First-principles data

gas-phase protolysis Mo(CH2CHCH2)Cp(CO)2 + H2O2 → Mo(OOH)Cp(CO)2 + CH3CHCH2 by PW6B95-D3(BJ)//ωB97X-D3(BJ) (remark: the same calculation in ωB97M-V missed its lab check on transition metals' reaction enthalpies) → ΔrH(298 K) 26.9 kJ mol⁻¹
hydroxyl-terminated bixbyite Y2O3(111) with 3.1 bridging OH groups per square nanometer, surface Y atom (bonded to 5 O; 1.6 Å below the adsorbate-free surface's top heavy atom; one of 2 alike) beside the adsorbed product of the step O-H* + AlMe3 → O-AlMe2* + CH4, surface concentration Γ = 0.52 nm⁻² by r²SCAN+rVV10 (remark: the product may have lower forms) → minimum Y–O bond length 2.21 Å, largest bonded Y–O distance 2.24 Å
polar o-ZrO2 co-doped with cation-site Y (3.12%) and anion-site H (1.56%), zero pressure, one Zr31YO63H SQS by DFT-LDA (remark: not checked against measurements) → bulk modulus (Voigt–Reuss–Hill average) 222 GPa, Hill average of the shear modulus, μH 107 GPa
CuBr (110) surface, reaction Cu* + Br* + PMe3(g) → Cu vacancy + CuBr(PMe3)(g) at a top Cu atom (originally bonded to 3 Br), A = 1.78 nm² per surface cell by ωB97M-V//r²SCAN+rVV10 (remark: not checked against measurements; the whole slab distorted, so it may not be the real surface) → overall reaction energy per atom removed 0.69 eV
Mg3CdTe4 [P-43m], interstitial K, an ordered alloy, in the growth that favours it most, with chemical potentials relative to the elements of -1.57 eV for K by r²SCAN+rVV10 with HSE06 band edges (remark: a lower state may be missing; not checked against measurements) → formation energy (charge +1, Fermi level at VBM) -0.04 eV, midgap formation energy 1.33 eV
elementary step SiH2Br2* → SiHBr2* + H* on the Si-terminated ZrSi2(021) surface, axes c < a < b by r²SCAN+rVV10//rev-vdW-DF2 (remark: the same calculation in rev-vdW-DF2 missed its lab check) → ETS − EIS, with the adsorbed reactant as initial state 0.15 eV, transition-state energy relative to the gas-phase reactant -0.37 eV
Ti(OiPr)4 adsorbed on bare Ti(0001), non-dissociative adsorption, θ = 0.64 nm⁻² by r²SCAN+rVV10 (remark: this method missed its lab check; partly dissociated, with a bond stretched by over 18%; the slab's magnetism is unchecked; the slab's magnetism is probably much exaggerated; at best metastable, as a reacted form is lower in r2SCAN+rVV10) → electronic adsorption energy ΔE_ads, exothermic negative -4.83 eV
InGaZnO4 (amorphous, low density, 4.75 g/cm³), O atom (neighbours Zn at 1.94 Å (which has 4 O), Zn at 2.13 Å (4 O), In at 2.17 Å (4 O), In at 2.17 Å (5 O); 5.19 Å from the defect) at an O vacancy (charge +1; the missing O was bonded to 1 In, 1 Ga and 2 Zn; nearest metals Ga at 2.0 Å, In at 2.1 Å, Zn at 2.7 Å, Zn at 2.8 Å and In at 3.3 Å) by HSE06 on r²SCAN geometries (remark: a learned potential made the glass; this form is never the stable one in HSE06) → spin-up minus spin-down s-electron count in the atomic PAW sphere 0.008 electrons, p-electron spin moment of the atom within its PAW sphere 0.052 electrons
PH3 oxidative addition at Rh(Me-amd)(CO)2 forming RhH(Me-amd)(PH2)(CO)2 in the gas phase, Me-amd: N,N'-dimethylacetamidinate by transition-state theory with Eckart tunneling on PW6B95-D3(BJ)//ωB97X-D3(BJ) (remark: the same calculation in ωB97M-V missed its lab check on rates; may be far slower at low pressure) → log10 of the bimolecular rate constant in cm³/(molecule·s) at 100 °C (high-pressure limit) -23.3, log10 of the bimolecular rate constant in cm³/(molecule·s) at 200 °C (high-pressure limit) -21.3, log10 of the bimolecular rate constant in cm³/(molecule·s) at 300 °C (high-pressure limit) -19.9, log10 of the bimolecular rate constant in cm³/(molecule·s) at 400 °C (high-pressure limit) -18.9
reaction AlH3(N(CH3)3)* → AlH3* + N(CH3)3* on Rh(111) precovered with 2.5 Me-amd per nm², 1.57 nm² cell, Me-amd: N,N'-dimethylacetamidinate by RPBE//rev-vdW-DF2 (remark: it may split as it lands; no saddle, and the path may rise further) → energy barrier of the proposed pathway from the adsorbed reactant 0.21 eV
ZrO2/SiO2/Si(001), O atom (bonded to 2 Si at 1.63 to 1.64 Å with an angle of 166°; 2.8 Å from the defect's centre; 2.8 Å into the amorphous SiO2 from the Si/SiO2 interface at the channel's upper face) at interstitial H (charge 0; spin moment 1 μB; 1.3 Å into the amorphous SiO2 from the Si/SiO2 interface at the channel's upper face) in a stack by PBEsol ΔSCF on HSE06 geometries (remark: atoms' shifts narrowly missed their lab check; one small model of the interface) → initial-state contribution to the O 1s core-level shift relative to the same atom without the defect 0.02 eV, contribution of final-state screening to the oxygen 1s XPS shift compared with the same atom without the defect -0.05 eV
Si2N2O [Cmc21], Ni migration by the interstitial mechanism, path: the lowest for long-range travel along one line, charge +1 by GGA-PBEsol (remark: not checked against measurements) → diffusion barrier 0.25 eV
CF4 adsorption on fluorinated rutile-phase SnO2(110) (4.7 F_t and 4.7 F_br per nm²), non-dissociative adsorption, θ = 0.78 nm⁻² by r²SCAN+rVV10 → adsorbate charge state from Bader charge analysis (net charge, electron gain negative) 0.00 e, VL shift upon adsorption -0.07 eV
heavily selenium-doped GaAlAs2 (P-4m2) with 6.25% arsenic-site substitution (1.4×10²¹ cm⁻³), ordered alloy, neutral dopants in a periodic supercell, undoped r2SCAN lattice parameters, without SOC by HSE06 on r²SCAN geometries (remark: this method missed its lab check) → rigid-band blue shift of the absorption edge of the undoped host at the same electron density 0.486 eV, electron optical mass (pristine host, rigid-band model, same carrier concentration) 0.356 mₑ, bare plasma energy for the same number of electrons in the rigid bands of the undoped host 2.30 eV
bare Co(0001), Si atom (bonded to 3 Co of the surface) of reacted SiI4 (split into Si (on Co) and 4 × I (on Co)), coverage 1.19 per nm² by r²SCAN+rVV10 (remark: other products may be lower) → min. Si-Co bond length (to surface) 2.25 Å, longest Si–Co(surf) bond length 2.34 Å, Δz above the uppermost heavy atom of the adsorbate-free surface 1.9 Å
Ga2O3 (amorphous), O atom (bonded to 3 Ga; 1.54 Å from the defect) at interstitial H (charge +1; as a hydroxyl; nearest metals Ga at 2.3 Å, Ga at 2.4 Å, Ga at 2.4 Å, Ga at 2.5 Å and Ga at 2.9 Å) by r²SCAN (remark: not checked against measurements; a learned potential made the glass; without the cell's charged background, about 0.2 eV higher per unit of positive charge; with the core hole its sign may differ) → O 1s binding energy shift without final-state effects, relative to the O average in the defect-free film 0.11 eV, initial-state chemical shift of the O 1s XPS binding energy from the same atom's defect-free value 0.47 eV
the reaction SiH3Cl* → SiH2Cl* + H* on Si-terminated TaSi2(10-12) precovered with 9.2 Cl per nm², 1.53 nm² cell by harmonic transition-state theory on rev-vdW-DF2 (remark: this method missed its lab check on clean surfaces' barriers; the surface itself rearranges; the layer rearranges into a lower form than its reference; the layer has a lower arrangement that the search missed; the barrier may be too high, as the path starts above the reactants' lowest state; counts from the reactant's rearranged layer; the top may be too high, as its layer is in a higher form than the reactant's; may include a further rebuilding of the surface; the layer is metastable) → log₁₀ of the forward rate constant kf (s⁻¹) at 200 °C -5.1, log₁₀ of the forward rate constant kf (s⁻¹) at 300 °C -2.2, log₁₀ of the forward rate constant kf (s⁻¹) at 400 °C -0.2
bare La2O3(0001) in its hexagonal polymorph, ordered monolayer of the thiol C4H10S (R-SH → RS* + H*, R = butyl, H* on a surface anion), 2-molecule cell, 3.74 molecules/nm² by BEEF-vdW on rev-vdW-DF2 geometries (remark: not checked against measurements; includes a rearrangement of the surface) → average reaction energy per adsorbate (uncoated surface and gas as reference, negative = favourable) -1.31 eV
amorphous In-Zn-O with In:Zn = 5:1, O atom (bonded to 2 In and 2 Zn; to 1 In and 2 Zn without the defect; 2.77 Å from the defect) at interstitial H (charge -1; as H on metal; nearest metals In at 1.9 Å, In at 2.0 Å, Zn at 2.7 Å, In at 2.9 Å and In at 3.5 Å) by r²SCAN (remark: not checked against measurements; a learned potential made the glass; usually not the lowest form at this charge; includes a lasting rearrangement of the glass; without the cell's charged background, about 0.2 eV higher per unit of positive charge; with the core hole its sign may differ) → O 1s binding energy shift without final-state effects, relative to the O average in the defect-free film -0.35 eV, initial-state chemical shift of the O 1s XPS binding energy from the same atom's defect-free value 0.15 eV
a C dangling bond (backed by three Si, a C adatom over a second-layer C) near the interface of SiO2 on the polar faces of 4H-SiC, 0.5 Å into the amorphous SiO2 from interface 1, the Si face, (0001), of 4H-SiC against SiO2, total charge +1, reaction: among the atoms of C-H + H in a bond of the channel, a step that breaks C-H, Si-C and Si-H and forms C-Si and C-H by HISS (remark: one path at one site in one model; the same calculation in HSE06 missed its lab check) → energy of the initial state relative to the neutral dangling bond alone, H2 in the gas phase and a hole at the valence-band edge of 4H-SiC -2.40 eV, ΔE_final relative to neutral dangling bond alone, H2 in the gas phase and a hole at the valence band maximum of 4H-SiC -5.03 eV
amorphous Si:H at 10 at.% H concentration (cell composition H12Si108), reaction Si-H + HBr → Si-Br + H2 of one molecule with one Si-H bond, one 1.5 Å bond picked to give a low product, attacked Si with 1 H + 3 Si and leaving H with 1 Si by transition-state theory on r²SCAN+rVV10 (remark: not checked against measurements; a learned potential made the glass; some cells of the glass have a lower form; no tunnelling or back reaction) → log10 of the number of reactions per bond per second at 400 °C when equilibrated with the gas at 1 bar -1.5, log10 of the number of reactions per bond per second at 900 °C when equilibrated with the gas at 1 bar 1.8
formerly bare GaN(10-10) after exchanging 4.1 N per nm² for F at 3 F per N, A = 0.99 nm² per surface cell by r²SCAN+rVV10 → modification-induced vacuum level shift, measured against the potential deep inside the slab 2.49 eV
C dangling bond (backed by three Si) with added OH near the interface of Al2O3 on 4H-SiC(0001), distance from interface 2 1.1 Å, within 4H-SiC, (000-1) C-face in contact with Al2O3 by HSE (remark: one site in one model; a lower structure may be missing; the passivant also bonds to other atoms; the passivant doesn't stay bonded at the defect; the defect moves or rebonds away from this site; its depth differs with its charge; this method missed its lab check) → Et − Ev (+1/0), 4H-SiC 0.11 eV
(2×2)-O_fcc/Ir(111) at θ_O = 0.25, Si atom (bonded to 3 H and N) of intact adsorbed SiH3(NEt2), surface concentration Γ = 0.98 nm⁻² by RPBE ΔSCF on r²SCAN+rVV10 geometries (remark: its lab check passed, but had no case like this; at best metastable, as a reacted form is lower) → EB(Si 2p3/2) (EF = 0, calibrated to one experimental line) 100.76 eV
F in-diffusion at θ-CuAl2(001) (Al termination), most weakly bound F adatom at a coverage of 9.6 atoms/nm² (7 per cell), the rest remaining adsorbed, from its most stable surface site to its most stable subsurface site within 2.15 Å of the surface by RPBE + harmonic transition-state theory on rescaled rev-vdW-DF2 geometries and vibrations (remark: not checked against measurements; the layer reconstructs the surface, and other reconstructions may be lower; a whole plane shifted sideways, so it may depend on the slab's size; the saddle leads to a state with a displaced host atom) → decimal logarithm of the rate constant k in reciprocal seconds at 200 °C -3.3, decimal logarithm of the rate constant k in reciprocal seconds at 300 °C -0.4, decimal logarithm of the rate constant k in reciprocal seconds at 400 °C 1.5
alpha-alumina, Ga-La pair (Ga(Al)–La(Al)), charge 0, atom: O with 2 Al at 1.84 to 1.94 Å, 1 Ga at 1.88 Å and 1 La at 2.46 Å, 1.9 Å from the defect by HSE06 ΔSCF on r²SCAN geometries (remark: such values missed their lab check) → change in oxygen 1s binding energy from its perfect-crystal value -0.50 eV
gaseous C5Me5H, name: pentamethylcyclopentadiene by G0W0@ωB97X-D3(BJ)//ωB97X-D3(BJ) → ionization energy of occupied level 7, counted from the highest, degenerate levels grouped 13.3 eV, ionization energy of occupied level 8, counted from the highest, degenerate levels grouped 13.8 eV, ionization energy of occupied level 9, counted from the highest, degenerate levels grouped 14.0 eV, ionization energy of occupied level 10, counted from the highest, degenerate levels grouped 14.4 eV, ionization energy of occupied level 11, counted from the highest, degenerate levels grouped 14.6 eV, ionization energy of occupied level 12, counted from the highest, degenerate levels grouped 14.9 eV
a Si dangling bond (backed by two N and one O) with Al in place of the Si near the interface of Si4O5N2 on Si(001), 4.1 Å into the amorphous Si4O5N2 from interface 1 by HSE (remark: one site in one model; a hybrid's energy for a metal is a doubtful reference; not checked against measurements) → passivation reaction energy (negative if exothermic) exchanging atoms with fcc Al and Si (Fermi level at mid-gap of Si) -1.47 eV
Ge-Si bond oxidation in SiGe (modeled as a Ge(OH)2F-SiH3 cluster) by peracetic acid (PAA) in aqueous solution, stepwise oxidation mechanism, 3 additional explicit waters, etchant concentration 1 mol/L by ωB97M-V/SMD//B3LYP-D4 (remark: this method missed its lab check) → electronic energy of adduct IM1 with respect to the separated reactants -30.1 kJ mol⁻¹, electronic energy of the second transition state relative to the separated reactants (Si-O forms and Ge-O breaks) -2.1 kJ/mol, electronic energy of the second intermediate relative to the separated reactants (with the bond whole) -8.0 kJ/mol, electronic energy of the third transition state relative to the separated reactants (Ge-O forms, Ge-Si breaks, O-O breaks and H transfer) -4.0 kJ/mol
pristine Ni(111), Mo atom (in ClMoO2; bonded to 2 O and Cl, and to Ni of the surface) of reacted MoO2Cl2 (split into ClMoO2 (on Ni) and Cl (on Ni)), surface concentration Γ = 1.20 nm⁻² by r²SCAN ΔSCF on r²SCAN+rVV10 geometries (remark: its lab check passed, but had no case like this; its calibration, in a metal, may not carry over; other products may be lower; less sure for a transition metal in a compound) → EB(Mo 3d5/2) (EF = 0, calibrated to one experimental line) 229.42 eV
ordered Ga0.25Al0.75P [P-43m], Ga-site Ir, ordered alloy by DD-RSH-CAM → dNN(Ir–P) at q = -1 2.33 Å, Ir off-site displacement, q = -1 0.00 Å
a-InGaZnO (In:Ga:Zn = 10:1:1), O atom (bonded to 2 In and 1 Ga; 2.73 Å from the defect) at an O vacancy with one H 2.3 Å away (charge -1; as H on metal; the missing O was bonded to 3 In; the metals nearest to the vacant site are In at 1.5 Å, In at 1.9 Å, In at 2.3 Å, In at 3.1 Å and In at 3.5 Å) by r²SCAN (remark: not checked against measurements; a learned potential made the glass; it may ionize in a larger cell; metals trap two of the electrons, and in HSE06 such forms are almost never as stable as charge +1; without the cell's charged background, about 0.2 eV higher per unit of positive charge; with the core hole its sign may differ) → O 1s binding energy shift without final-state effects, relative to the O average in the defect-free film -0.25 eV, initial-state chemical shift of the O 1s XPS binding energy from the same atom's defect-free value -0.05 eV